| crystal | space group | system | functional | result | measured |
|---|---|---|---|---|---|
| CuBiS2 | No. 122 | at the lattice parameters of CuInS2 | r2SCAN0 | calculated band gap 1.4 eV | unstrained CuBiS2 (Pnma): band gap = 1.65 eV |
| TiTaC2 | No. 59 | - | r2SCAN+SOC | volume 11 Å³ per atom | - |